Calculated properties

orthorhombic PtPdGe2 (space group Pmc21) (+3% [001] uniaxial strain) was studied in optB88-vdW, where its computed bandgap energy equals 0.00 eV.
orthorhombic ordered Si0.5Sn0.5 (space group Pmma) (-3% [010] uniaxial strain, lateral dimensions fixed) was studied in LDA, where its computed bandgap energy equals 0.00 eV.
As measured, unstrained BaTiO3 (perovskite, P4mm) has a band gap of 3.3 eV (approximate). Within HSE06, tetragonal perovskite barium titanate (biaxially strained by -2.4% in the (110) plane) is found to have a computed bandgap energy of 3.28 eV.
tetragonal TiNb3Ir8 (space group P-4m2) was studied in PW91, where its computed bandgap energy equals 0.00 eV.